Calculated properties

Task: estimate the SevenNet-0 (machine-learned potential) result for TiMoCo2Si2 [Pmn21].
Answer: shear modulus (Hill average) 53.33 GPa, Young's modulus (Hill average) 147.8 GPa, Poisson's ratio (Hill average) 0.385, longitudinal speed of sound in a polycrystal 6.462 km/s, transverse speed of sound in a polycrystal 2.791 km/s and elastic Debye temperature 400.8 K

Q: What does PBEsol give for TaNb₃P₄ [Cm] (remark: doubtful)?
A: The shear modulus (Hill average) is 98.30 GPa, the Young's modulus (Hill average) is 254.4 GPa and the Poisson's ratio (Hill average) is 0.294.

Q: What does PBEsol give for Si₅Ge₃ [P4̄3m]?
A: The shear modulus (Hill average) is 57.29 GPa, the Young's modulus (Hill average) is 140.2 GPa, the energy of mixing from Si and Ge in the Fd-3m structure is 20.11 meV/atom, the Poisson's ratio (Hill average) is 0.224, the Vickers hardness (empirical estimate) is 8.651 GPa and the longitudinal speed of sound in a polycrystal is 6.758 km/s.

Task: estimate the PET-OMat-S (machine-learned potential) result for MnFe₃ [C2/m].
Answer: shear modulus (Hill average) 90.76 GPa, Young's modulus (Hill average) 205.8 GPa, Poisson's ratio (Hill average) 0.134, longitudinal speed of sound in a polycrystal 4.916 km/s, transverse speed of sound in a polycrystal 3.196 km/s and elastic Debye temperature 478.1 K

Q: What does PET-MAD-S 1.6+D3(BJ) (machine-learned potential) give for HfZrCl₈ [P2]?
A: The shear modulus (Hill average) is 7.95 GPa, the Young's modulus (Hill average) is 19.64 GPa and the Poisson's ratio (Hill average) is 0.235.

Q: What does MACE-MPA-0 (machine-learned potential) give for MnFePtNi₅ [P4/mmm]?
A: The shear modulus (Hill average) is 95.49 GPa, the Young's modulus (Hill average) is 246.9 GPa, the elastic constant C11 is 289.7 GPa, the elastic constant C12 is 153.4 GPa, the elastic constant C13 is 158.1 GPa and the elastic constant C33 is 269.1 GPa.

Task: estimate the PET-OMat-S (machine-learned potential) result for HfZrN₂ [Pm].
Answer: shear modulus (Hill average) 133.3 GPa, Young's modulus (Hill average) 338.0 GPa and Poisson's ratio (Hill average) 0.268

Task: estimate the PBEsol result for GaB₃P₄ [P4̄3m].
Answer: shear modulus (Hill average) 112.5 GPa, Young's modulus (Hill average) 265.9 GPa, highest zone-centre vibration of the computed cell 710.3 cm⁻¹, energy of mixing from BP and GaP in the F-43m structure 208.1 meV/atom, Poisson's ratio (Hill average) 0.182 and Vickers hardness (empirical estimate) 16.99 GPa

Task: estimate the PBEsol result for Li4CuAg3S4 [I-42m].
Answer: shear modulus (Hill average) 20.83 GPa, Young's modulus (Hill average) 56.45 GPa, highest zone-centre vibration of the computed cell 388.1 cm⁻¹ and energy of mixing from LiCuS and LiAgS in the P42/mmc structure 1.417 meV/atom

Task: estimate the PET-OMat-S (machine-learned potential) result for Cd₁₂S₉TeSe₂ [P31m].
Answer: shear modulus (Hill average) 16.35 GPa, Young's modulus (Hill average) 44.17 GPa, highest zone-centre vibration of the computed cell 275.4 cm⁻¹, energy of mixing from Cd4S3Se and Cd4S3Te in the P3m1 structure -0.437 meV/atom, Poisson's ratio (Hill average) 0.351 and longitudinal speed of sound in a polycrystal 3.837 km/s

Task: estimate the PET-MAD-S 1.6 (machine-learned potential) result for SnGeSeTe [R3m].
Answer: shear modulus (Hill average) 18.27 GPa, Young's modulus (Hill average) 44.75 GPa, elastic constant C11 68.70 GPa, elastic constant C12 16.32 GPa, elastic constant C13 20.64 GPa and elastic constant C33 23.90 GPa

Task: estimate the PET-MAD-S 1.6 (machine-learned potential) result for ZrTiPb₂ [Pmma] (remark: doubtful).
Answer: shear modulus (Hill average) 34.20 GPa, Young's modulus (Hill average) 90.19 GPa and Poisson's ratio (Hill average) 0.319

Task: estimate the r2SCAN result for Mn₃MgC [Pm3̄m] (remark: doubtful).
Answer: shear modulus (Hill average) 84.52 GPa, Young's modulus (Hill average) 191.5 GPa, elastic constant C11 207.6 GPa, elastic constant C12 26.62 GPa, elastic constant C44 80.76 GPa and Poisson's ratio (Hill average) 0.133

Q: What does MACE-MPA-0 (machine-learned potential) give for CoCuAl₂ [Cmme]?
A: The shear modulus (Hill average) is 81.86 GPa and the Young's modulus (Hill average) is 208.4 GPa.

Q: What does PET-OMat-S+D3(BJ) (machine-learned potential) give for Hg₄SeTe₃ [Cm]?
A: The shear modulus (Hill average) is 11.12 GPa, the Young's modulus (Hill average) is 30.47 GPa, the highest zone-centre vibration of the computed cell is 151.9 cm⁻¹, the Poisson's ratio (Hill average) is 0.370, the longitudinal speed of sound in a polycrystal is 2.634 km/s and the transverse speed of sound in a polycrystal is 1.196 km/s.

Task: estimate the PBE result for NaLiSe [F-43m].
Answer: shear modulus (Hill average) 12.10 GPa, Young's modulus (Hill average) 31.76 GPa, elastic constant C11 52.73 GPa, elastic constant C12 16.03 GPa and elastic constant C44 9.10 GPa

Task: estimate the PET-OMat-S (machine-learned potential) result for Rb2MnHgF6 [Fm-3m].
Answer: shear modulus (Hill average) 18.49 GPa, Young's modulus (Hill average) 49.58 GPa, elastic constant C11 84.02 GPa, elastic constant C12 35.91 GPa, elastic constant C44 15.49 GPa and Poisson's ratio (Hill average) 0.341

Task: estimate the PET-OMAD-S (machine-learned potential) result for MgCd₅SSe₂Te₃ [Cm].
Answer: shear modulus (Hill average) 13.62 GPa, Young's modulus (Hill average) 37.08 GPa, highest zone-centre vibration of the computed cell 314.9 cm⁻¹ and energy of mixing from Cd6SSe2Te3 and Mg6SSe2Te3 in the Cm structure 6.890 meV/atom

Task: estimate the PET-MAD-S 1.6 (machine-learned potential) result for KYCdAs₂ [Cmc2₁].
Answer: shear modulus (Hill average) 24.37 GPa, Young's modulus (Hill average) 62.43 GPa and highest zone-centre vibration of the computed cell 215.9 cm⁻¹

Task: estimate the GFN1-xTB (tight binding) result for Sn₂GeSi [P4̄m2].
Answer: shear modulus (Hill average) 17.71 GPa, Young's modulus (Hill average) 48.76 GPa, elastic constant C11 90.29 GPa, elastic constant C12 54.13 GPa, elastic constant C13 55.45 GPa and elastic constant C33 83.35 GPa

Q: What does MACE-MPA-0+D3(BJ) (machine-learned potential) give for Al₃As₂PO₁₂ [C2]?
A: The shear modulus (Hill average) is 28.58 GPa, the Young's modulus (Hill average) is 66.43 GPa, the highest zone-centre vibration of the computed cell is 1145 cm⁻¹, the energy of mixing from AlAsO4 and AlPO4 in the P3121 structure is 0.034 meV/atom, the Poisson's ratio (Hill average) is 0.162 and the longitudinal speed of sound in a polycrystal is 4.803 km/s.

Task: estimate the PBEsol result for AlGaNP [P3m1].
Answer: shear modulus (Hill average) 48.65 GPa, Young's modulus (Hill average) 127.2 GPa, elastic constant C11 159.6 GPa, elastic constant C12 84.34 GPa, elastic constant C13 64.41 GPa and elastic constant C33 254.9 GPa

Q: What does MACE-MPA-0 (machine-learned potential) give for Pb₄SnSe₅ [I4/mmm]?
A: The shear modulus (Hill average) is 21.33 GPa, the Young's modulus (Hill average) is 55.11 GPa, the elastic constant C11 is 71.37 GPa, the elastic constant C12 is 44.26 GPa, the elastic constant C13 is 16.44 GPa and the elastic constant C33 is 99.87 GPa.

Q: What does EAM (force field) give for Co3NiPd4 [R-3m]?
A: The shear modulus (Hill average) is 59.90 GPa, the Young's modulus (Hill average) is 162.0 GPa, the elastic constant C11 is 279.9 GPa, the elastic constant C12 is 141.2 GPa, the elastic constant C13 is 124.8 GPa and the elastic constant C33 is 298.9 GPa.